Relaxed structures from a DFT study of Bi on Si's site next to S on Si's site in Si (Fd-3m)

They can include metastable forms, forms that only their symmetry keeps from distorting, and reference structures, such as a clean host or a free molecule. Many lattices were held, and may come from another functional. Learned potentials proposed many of the starting structures, and made any amorphous part.

A supercell with the defect (1 Bi, 1 S and 214 Si atoms, net moment 1 μB), relaxed in r2SCAN:
216
Lattice="16.3327 0 0 0 0 16.3327 0 -16.3327 0" pbc="T T T"
Si 6.129 -15.652 0.686
Si 11.547 -15.644 0.69
Si 3.417 -12.916 0.682
Si 8.837 -12.923 0.682
Si 14.279 -12.91 0.69
Si 0.681 -10.206 0.681
Si 6.125 -10.203 0.679
Si 11.562 -10.198 0.681
Si 3.404 -7.485 0.675
Si 8.842 -7.485 0.68
Si 14.29 -7.483 0.68
Si 6.125 -4.763 0.677
Si 11.554 -4.777 0.682
Si 0.662 -4.737 0.659
Si 3.394 -2.01 0.677
Si 8.844 -2.043 0.683
Si 0.73 -15.525 0.811
Si 14.167 -2.094 0.805
Si 4.764 -14.292 2.043
Si 10.192 -14.284 2.05
Si 2.039 -11.567 2.044
Si 7.479 -11.565 2.045
Si 12.919 -11.555 2.049
Si 4.76 -8.845 2.041
Si 10.203 -8.84 2.044
Si 15.652 -8.843 2.04
Si 2.042 -6.104 2.018
Si 7.485 -6.118 2.041
Si 12.929 -6.124 2.042
Si 4.753 -3.398 2.028
Si 10.205 -3.4 2.044
Si 7.485 -0.682 2.045
Si 15.625 -14.237 2.097
Si 15.636 -3.408 2.064
Si 2.046 -0.66 2.07
Si 12.877 -0.658 2.093
Si 3.418 -15.652 3.422
Si 8.838 -15.653 3.41
Si 14.279 -15.645 3.424
Si 0.675 -12.902 3.433
Si 6.121 -12.93 3.406
Si 11.562 -12.927 3.407
Si 3.403 -10.208 3.402
Si 8.843 -10.206 3.403
Si 14.288 -10.199 3.408
Si 0.683 -7.478 3.392
Si 6.125 -7.485 3.398
Si 11.566 -7.484 3.404
Si 3.4 -4.758 3.395
Si 8.847 -4.763 3.403
Si 14.291 -4.78 3.419
Si 0.675 -2.038 3.406
Si 6.123 -2.046 3.4
Si 11.54 -2.04 3.432
Si 2.04 -14.289 4.767
Si 7.48 -14.289 4.768
Si 12.919 -14.284 4.777
Si 4.761 -11.569 4.765
Si 10.203 -11.566 4.766
Si 15.647 -11.551 4.781
Si 2.044 -8.845 4.758
Si 7.484 -8.845 4.763
Si 12.926 -8.842 4.767
Si 4.765 -6.123 4.755
Si 10.208 -6.121 4.763
Si 15.656 -6.134 4.771
Si 2.042 -3.4 4.761
Si 7.488 -3.401 4.76
Si 12.928 -3.401 4.766
Si 4.775 -0.683 4.771
Si 10.19 -0.677 4.78
Si 15.648 -0.679 4.77
Si 0.68 -15.653 6.127
Si 6.126 -15.656 6.13
Si 11.56 -15.653 6.133
Si 3.402 -12.932 6.127
Si 8.844 -12.931 6.127
Si 14.288 -12.925 6.133
Si 0.684 -10.208 6.129
Si 6.126 -10.21 6.124
Si 11.567 -10.207 6.126
Si 3.409 -7.49 6.117
Si 8.848 -7.486 6.123
Si 14.292 -7.488 6.129
Si 0.684 -4.767 6.123
Si 6.13 -4.768 6.115
Si 11.569 -4.764 6.125
Si 3.406 -2.045 6.123
Si 8.845 -2.046 6.128
Si 14.289 -2.044 6.128
Si 4.762 -14.292 7.487
Si 10.203 -14.289 7.49
Si 15.651 -14.291 7.486
Si 2.043 -11.578 7.493
Si 7.485 -11.57 7.488
Si 12.926 -11.565 7.49
Si 4.766 -8.851 7.485
Si 15.653 -8.856 7.475
Si 10.208 -8.846 7.486
Si 2.05 -6.132 7.473
Si 7.49 -6.125 7.483
Si 12.931 -6.121 7.485
Si 4.774 -3.407 7.473
Si 10.212 -3.401 7.484
Si 15.654 -3.405 7.482
Si 2.045 -0.682 7.482
Si 7.498 -0.68 7.476
Si 12.927 -0.681 7.486
Si 3.405 -15.66 8.848
Si 8.842 -15.654 8.846
Si 14.286 -15.651 8.842
Si 6.124 -12.936 8.849
Si 11.565 -12.929 8.849
Si 3.408 -10.218 8.848
Si 8.848 -10.21 8.847
Si 14.293 -10.204 8.844
Si 0.692 -7.513 8.819
Si 6.129 -7.49 8.844
Si 11.574 -7.487 8.845
Si 3.416 -4.775 8.828
Si 8.858 -4.769 8.842
Si 14.296 -4.767 8.846
Si 6.154 -2.055 8.82
Si 0.687 -2.049 8.839
Si 11.572 -2.046 8.848
Si 0.681 -12.947 8.859
Si 2.04 -14.321 10.233
Si 7.485 -14.292 10.212
Si 12.929 -14.289 10.206
Si 4.763 -11.581 10.212
Si 10.206 -11.569 10.211
Si 15.655 -11.562 10.198
Si 2.049 -8.856 10.203
Si 7.489 -8.851 10.207
Si 12.931 -8.847 10.21
Si 15.655 -6.17 10.162
Si 4.771 -6.128 10.203
Si 10.219 -6.125 10.206
Si 2.059 -3.415 10.183
Si 7.502 -3.408 10.2
Si 12.943 -3.401 10.216
Si 4.812 -0.681 10.162
Si 10.201 -0.682 10.196
Si 15.649 -0.683 10.19
Si 0.7 -4.834 11.492
Si 3.482 -2.065 11.49
Si 0.648 -15.686 11.596
Si 6.125 -15.659 11.57
Si 11.55 -15.648 11.552
Si 3.397 -12.943 11.577
Si 8.844 -12.93 11.571
Si 14.291 -12.915 11.552
Si 0.684 -10.21 11.568
Si 6.126 -10.217 11.567
Si 11.569 -10.208 11.569
Si 3.414 -7.498 11.561
Si 8.856 -7.489 11.563
Si 14.298 -7.487 11.566
Si 6.145 -4.774 11.559
Si 11.577 -4.76 11.571
Si 8.851 -2.044 11.566
Si 14.293 -2.012 11.574
Si 15.632 -3.5 12.789
Si 2.146 -0.702 12.825
Si 4.74 -14.321 12.936
Si 10.204 -14.288 12.931
Si 15.634 -14.269 12.923
Si 2.04 -11.572 12.933
Si 7.479 -11.577 12.932
Si 12.929 -11.567 12.93
Si 4.771 -8.855 12.926
Si 10.214 -8.844 12.928
Si 15.655 -8.848 12.927
Si 2.056 -6.137 12.917
Si 7.501 -6.132 12.924
Si 12.954 -6.104 12.928
Si 4.79 -3.415 12.915
Si 10.211 -3.401 12.929
Si 7.491 -0.682 12.928
Si 12.901 -0.659 12.921
S 1.246 -2.614 13.725
Si 14.161 -15.527 14.238
Si 3.373 -15.686 14.325
Si 8.844 -15.651 14.292
Si 0.675 -12.931 14.296
Si 6.113 -12.946 14.295
Si 11.539 -12.901 14.294
Si 3.405 -10.21 14.29
Si 8.843 -10.206 14.288
Si 14.29 -10.205 14.29
Si 0.689 -7.489 14.284
Si 6.154 -7.512 14.282
Si 11.579 -7.476 14.288
Si 3.481 -4.833 14.273
Si 8.851 -4.765 14.289
Si 14.313 -4.737 14.309
Si 6.133 -2.049 14.287
Si 11.566 -2.037 14.294
Bi 15.794 -0.814 15.51
Si 15.658 -6.128 15.647
Si 2.046 -14.269 15.672
Si 7.485 -14.292 15.655
Si 12.875 -14.238 15.675
Si 4.771 -11.563 15.652
Si 10.191 -11.551 15.655
Si 15.649 -11.564 15.654
Si 7.497 -8.855 15.654
Si 2.045 -8.848 15.651
Si 12.931 -8.843 15.65
Si 4.81 -6.168 15.651
Si 10.202 -6.132 15.65
Si 2.181 -3.5 15.671
Si 7.491 -3.405 15.651
Si 12.908 -3.407 15.667
Si 4.781 -0.684 15.655
Si 10.202 -0.678 15.655

A supercell with the defect (1 Bi, 1 S and 62 Si atoms, net moment 1 μB), relaxed in r2SCAN:
64
Lattice="10.8884 0 0 0 0 10.8885 0 -10.8885 0" pbc="T T T"
Si 6.141 -4.807 0.616
Si 8.914 -2.058 0.614
Si 6.084 -10.255 0.716
Si 0.661 -10.209 0.672
Si 3.413 -7.474 0.665
Si 8.838 -7.493 0.69
Si 0.697 -4.773 0.676
Si 3.385 -2.01 0.679
Si 4.726 -3.479 1.885
Si 10.178 -8.874 2.047
Si 4.75 -8.828 2.034
Si 2.059 -6.125 2.039
Si 7.487 -6.118 2.039
Si 10.234 -3.406 2.027
Si 2.014 -0.653 2.037
Si 7.556 -0.733 1.97
S 6.65 -2.631 2.877
Si 8.809 -10.256 3.442
Si 3.278 -10.081 3.351
Si 0.668 -7.496 3.405
Si 6.126 -7.488 3.4
Si 8.911 -4.808 3.387
Si 3.418 -4.746 3.407
Si 0.684 -2.044 3.403
Bi 4.929 -0.791 4.599
Si 2.003 -8.801 4.795
Si 7.491 -8.828 4.775
Si 4.77 -6.119 4.757
Si 10.236 -6.141 4.758
Si 7.641 -3.48 4.801
Si 2.03 -3.405 4.771
Si 10.221 -0.684 4.774
Si 0.667 -10.203 6.14
Si 3.391 -7.452 6.136
Si 8.859 -7.474 6.112
Si 0.665 -4.764 6.119
Si 6.119 -4.745 6.109
Si 8.845 -2.009 6.141
Si 3.304 -2.096 6.223
Si 6.175 -10.08 6.25
Si 4.732 -8.8 7.525
Si 10.196 -8.837 7.492
Si 2.03 -6.097 7.496
Si 7.488 -6.122 7.469
Si 4.757 -3.406 7.497
Si 10.201 -3.393 7.474
Si 2.01 -0.671 7.515
Si 7.488 -0.652 7.513
Si 0.676 -7.482 8.849
Si 8.851 -4.77 8.831
Si 0.682 -2.066 8.849
Si 6.123 -2.042 8.843
Si 3.384 -10.203 8.858
Si 8.858 -10.213 8.866
Si 6.127 -7.498 8.86
Si 3.412 -4.77 8.861
Si 7.484 -8.877 10.238
Si 2.033 -8.836 10.217
Si 4.773 -6.143 10.181
Si 10.205 -6.125 10.211
Si 2.055 -3.399 10.213
Si 7.501 -3.404 10.183
Si 4.751 -0.682 10.193
Si 10.242 -0.681 10.177

A supercell with the defect (1 Bi, 1 S and 62 Si atoms, net moment 1 μB), relaxed in HSE06:
64
Lattice="10.8884 0 0 0 0 10.8885 0 -10.8885 0" pbc="T T T"
Si 6.141 -4.808 0.617
Si 8.911 -2.057 0.617
Si 6.081 -10.257 0.718
Si 0.66 -10.209 0.672
Si 3.413 -7.474 0.666
Si 8.838 -7.493 0.691
Si 0.696 -4.772 0.678
Si 3.386 -2.006 0.678
Si 4.728 -3.477 1.886
Si 10.176 -8.875 2.048
Si 4.749 -8.829 2.035
Si 2.059 -6.123 2.039
Si 7.486 -6.117 2.041
Si 10.231 -3.405 2.027
Si 2.015 -0.652 2.038
Si 7.55 -0.737 1.976
S 6.663 -2.646 2.864
Si 8.808 -10.257 3.445
Si 3.28 -10.085 3.357
Si 0.668 -7.496 3.403
Si 6.125 -7.489 3.401
Si 8.91 -4.808 3.387
Si 3.419 -4.745 3.407
Si 0.684 -2.044 3.403
Bi 4.934 -0.79 4.592
Si 2.003 -8.801 4.796
Si 7.49 -8.828 4.778
Si 4.77 -6.119 4.756
Si 10.236 -6.141 4.758
Si 7.64 -3.479 4.8
Si 2.033 -3.404 4.769
Si 10.223 -0.684 4.774
Si 0.666 -10.203 6.142
Si 3.39 -7.451 6.136
Si 8.859 -7.473 6.114
Si 0.666 -4.764 6.118
Si 6.118 -4.745 6.109
Si 8.846 -2.006 6.14
Si 6.169 -10.084 6.247
Si 3.31 -2.09 6.216
Si 4.731 -8.799 7.525
Si 10.195 -8.836 7.493
Si 2.03 -6.096 7.496
Si 7.488 -6.121 7.469
Si 4.756 -3.404 7.495
Si 10.2 -3.394 7.473
Si 2.011 -0.671 7.513
Si 7.487 -0.652 7.512
Si 0.676 -7.481 8.849
Si 8.85 -4.769 8.831
Si 0.682 -2.067 8.848
Si 6.123 -2.043 8.843
Si 3.383 -10.202 8.857
Si 8.857 -10.213 8.868
Si 6.128 -7.499 8.86
Si 3.412 -4.768 8.861
Si 7.483 -8.878 10.241
Si 2.033 -8.836 10.218
Si 4.773 -6.144 10.18
Si 10.205 -6.125 10.211
Si 2.056 -3.399 10.215
Si 7.5 -3.403 10.185
Si 4.752 -0.681 10.19
Si 10.241 -0.682 10.178

A supercell with the defect (1 Bi, 1 S and 62 Si atoms, net moment 1 μB), relaxed in PBEsol:
64
Lattice="10.8884 0 0 0 0 10.8885 0 -10.8885 0" pbc="T T T"
Si 6.144 -4.805 0.617
Si 8.913 -2.051 0.613
Si 6.075 -10.254 0.718
Si 0.657 -10.206 0.67
Si 3.415 -7.471 0.665
Si 8.835 -7.491 0.693
Si 0.694 -4.774 0.679
Si 3.386 -1.996 0.691
Si 4.723 -3.482 1.896
Si 10.171 -8.877 2.048
Si 4.746 -8.827 2.035
Si 2.059 -6.125 2.038
Si 7.485 -6.114 2.041
Si 10.229 -3.402 2.023
Si 7.551 -0.72 1.976
Si 2.008 -0.644 2.045
S 6.69 -2.672 2.838
Si 3.285 -10.087 3.362
Si 0.673 -7.505 3.403
Si 6.126 -7.491 3.399
Si 3.414 -4.751 3.415
Si 8.91 -4.806 3.383
Si 0.683 -2.047 3.403
Si 8.807 -10.254 3.453
Bi 4.972 -0.817 4.554
Si 2.005 -8.802 4.807
Si 7.489 -8.826 4.782
Si 4.768 -6.126 4.759
Si 10.239 -6.143 4.755
Si 7.632 -3.483 4.805
Si 2.032 -3.402 4.773
Si 10.223 -0.685 4.775
Si 0.663 -10.204 6.144
Si 8.859 -7.47 6.111
Si 3.384 -7.445 6.144
Si 0.661 -4.762 6.116
Si 6.11 -4.749 6.113
Si 8.835 -1.997 6.142
Si 6.162 -10.086 6.242
Si 3.32 -2.085 6.205
Si 4.723 -8.799 7.525
Si 10.192 -8.833 7.491
Si 2.024 -6.088 7.502
Si 7.49 -6.12 7.469
Si 4.752 -3.401 7.495
Si 10.193 -3.394 7.469
Si 2.018 -0.669 7.508
Si 7.479 -0.644 7.517
Si 0.674 -7.482 8.85
Si 8.85 -4.771 8.834
Si 0.689 -2.072 8.843
Si 6.122 -2.047 8.844
Si 3.381 -10.203 8.861
Si 8.858 -10.21 8.868
Si 6.131 -7.505 8.857
Si 3.413 -4.766 8.865
Si 7.485 -8.879 10.245
Si 2.033 -8.833 10.221
Si 4.775 -6.145 10.177
Si 10.203 -6.126 10.212
Si 2.062 -3.399 10.225
Si 7.503 -3.401 10.186
Si 4.752 -0.682 10.19
Si 10.248 -0.681 10.169

A supercell with the defect (1 Bi, 1 S and 62 Si atoms, net moment 1 μB), relaxed in RPBE:
64
Lattice="10.8884 0 0 0 0 10.8885 0 -10.8885 0" pbc="T T T"
Si 6.144 -4.807 0.615
Si 8.915 -2.053 0.613
Si 6.079 -10.253 0.717
Si 0.658 -10.206 0.671
Si 3.414 -7.472 0.665
Si 8.837 -7.492 0.692
Si 0.695 -4.774 0.678
Si 3.383 -2.001 0.684
Si 4.714 -3.488 1.886
Si 10.174 -8.876 2.049
Si 4.747 -8.826 2.035
Si 2.057 -6.126 2.039
Si 7.486 -6.116 2.04
Si 10.231 -3.404 2.025
Si 7.556 -0.72 1.971
Si 2.01 -0.647 2.041
S 6.678 -2.661 2.847
Si 8.808 -10.252 3.449
Si 3.281 -10.083 3.357
Si 0.671 -7.502 3.403
Si 6.126 -7.489 3.4
Si 3.412 -4.75 3.413
Si 8.911 -4.808 3.384
Si 0.683 -2.045 3.403
Bi 4.967 -0.813 4.561
Si 2.004 -8.802 4.803
Si 7.489 -8.825 4.781
Si 4.768 -6.122 4.758
Si 10.238 -6.143 4.757
Si 7.639 -3.486 4.811
Si 2.031 -3.403 4.772
Si 10.222 -0.684 4.774
Si 0.665 -10.204 6.144
Si 8.86 -7.471 6.113
Si 3.387 -7.448 6.141
Si 0.663 -4.762 6.117
Si 6.113 -4.749 6.114
Si 8.839 -2 6.143
Si 6.167 -10.082 6.247
Si 3.316 -2.088 6.21
Si 4.725 -8.799 7.526
Si 10.193 -8.835 7.493
Si 2.026 -6.091 7.499
Si 7.488 -6.122 7.47
Si 4.754 -3.403 7.497
Si 10.196 -3.393 7.471
Si 2.016 -0.67 7.51
Si 7.483 -0.646 7.517
Si 0.675 -7.481 8.85
Si 8.85 -4.77 8.832
Si 0.687 -2.07 8.845
Si 6.122 -2.043 8.844
Si 3.382 -10.202 8.86
Si 8.858 -10.21 8.868
Si 6.13 -7.503 8.858
Si 3.413 -4.767 8.863
Si 7.484 -8.878 10.243
Si 2.033 -8.834 10.22
Si 4.773 -6.145 10.178
Si 10.203 -6.125 10.212
Si 2.057 -3.4 10.219
Si 7.502 -3.401 10.185
Si 4.751 -0.682 10.192
Si 10.246 -0.681 10.172
